Computed values

cubic PtInAl (F-43m, #216), biaxially strained by +3.6% in the (001) plane by DFT (LDA) => volume 19.8 Å³/atom
rhombohedral InB$_{4}$Sb$_{5}$ (R3m, #160) by MACE-MPA-0 (machine-learned potential) => formation enthalpy 0.35 eV per atom